WC-type RuB, Ru-site Ni (Ni_Ru), 1/18 substitution by GGA-PBEsol -> substitutional energy 1.30 eV
La4YGa5 in P4/mmm, (101) surface, 7.2 Å film by HSE -> work function φ 3.32 eV
Fe2Ir3Zn in No. 123, (101) face, 5.2 Å thick film by GGA-PBEsol -> average distance from each atom to its closest neighbor 2.478 Å, film thickness t from the outermost nuclear positions 4.466 Å, shortest interatomic distance 2.291 Å
CrPt6Ga in No. 123, Ga-site Zn (Zn_Ga), 1/4 substitution by PBEsol+DMFT -> largest local d moment surviving at long times in the paramagnet 3.468 Bohr magnetons, largest instantaneous d-shell moment m_inst 3.731 Bohr magnetons
Y2RuNiGa4 in No. 38 by HSE12s -> near-Fermi-level density of states (DOS, window half-width ≈ 0.4 eV) 0.506 states/eV per atom
InAl2As2Sb in I-4m2, (100) surface, 10.6 Å film by r²SCAN -> electron affinity (EA) 4.20 eV
parkerite-type Rh3Bi2Se2, Se-site P (P_Se), 1/8 substitution by PET-OMat-S (machine-learned potential) -> substitutional energy 0.19 eV
La12AgAl3 in P4/mmm, Ga substituting for Al (site 2 of 2), 1 in 6 by HSE -> near-Fermi-level density of states (DOS, window half-width ≈ 0.4 eV) 1.019 states/eV per atom
Mg2MnGaN4 in Pmn21, (110) surface, 8.5 Å film by r²SCAN -> magnetization M 0.25 μ_B/atom
IrSnSe4 in No. 12 by r2SCAN+D3(BJ) -> ΔH_f -0.39 eV atom⁻¹
Sc3IrGa5 in P31m, neutral Ga vacancy (12-fold site), 27-atom cell by r²SCAN -> average nearest-neighbor outward relaxation at the defect site -0.018 Å, displacement d_max of the most displaced host atom 0.113 Å
ordered In0.75Ga0.25Te0.75Se0.25 in No. 6 by DFT-LDA (remark: doubtful: it includes the strain energy of another functional's geometry) -> ΔH_mix relative to In3GaSe4 (R3m) and In3GaTe4 (R3m) 15.60 meV/atom
Nb4CoPtAl6 in No. 164 by MACE-MPA-0 (machine-learned potential) -> incompressibility 165 GPa
D03 Fe3Ge, Ge-site Ag (Ag_Ge), 1/8 substitution by GGA-PBEsol -> near-Fermi-level density of states (DOS, window half-width ≈ 0.4 eV) 0.934 states/eV per atom, DOS spin polarization near E_F -8.79 %, total magnetization of the cell 43.32 Bohr magnetons, maximum local spin moment 2.556 Bohr magnetons
LiCdInSe3 in P1 by r²SCAN -> cell volume per atom 27.1 Å³/atom
YRh4Ge2 in P42/mnm by PET-OMAD-S (machine-learned potential) -> Hill shear modulus 58.08 GPa, E_Hill 157.1 GPa, C11 219.3 GPa, C12 163.9 GPa, C13 140.1 GPa, C33 270.8 GPa
Na3ScBr6 in No. 163, (0001) face, 6.5 Å thick film by HSE -> electron affinity (EA) 2.23 eV
TaNiSi in No. 189, (10-10) face, 10.6 Å thick film by r²SCAN -> surface energy γ 2.90 J/m^2
ZnGaBi in No. 216, neutral Zn-on-Bi antisite defect (Zn_Bi), 24-atom cell, chemical potentials of the pure elements by r²SCAN (remark: doubtful) -> defect formation energy 0.34 eV
Fe3Co4Pt3Ni2 in No. 6, Ni-site Au (Au_Ni) (13-fold site), 1/6 substitution by GGA-PBEsol -> near-Fermi-level density of states (DOS, window half-width ≈ 0.4 eV) 1.023 states/eV per atom, DOS spin polarization near E_F -41.14 %, total magnetization of the cell 51.23 Bohr magnetons, maximum local spin moment 2.809 Bohr magnetons
K2NiF4-type Ca2SiO4, Ca-site Ni (Ni_Ca), doped with 10% nickel by GGA-PBEsol -> total magnetization of the cell 2 Bohr magnetons, maximum local spin moment 1.536 Bohr magnetons
TmCo2Ge2 in No. 139, (100) face, 3.9 Å thick film by r²SCAN (remark: doubtful: the cell isn't fully relaxed) -> magnetization M 0.82 μ_B/atom
Ni3Cu in No. 12 by PBEsol+DMFT -> largest local d moment surviving at long times in the paramagnet 0.323 Bohr magnetons, largest instantaneous d-shell moment m_inst 1.024 Bohr magnetons
Cs2BiF6 in No. 164 by HISS (remark: doubtful: the average over energy may be far from the value at the Fermi level itself, and can even change the other way) -> near-Fermi-level density of states (DOS, window half-width ≈ 0.2 eV) 0.565 states/eV per atom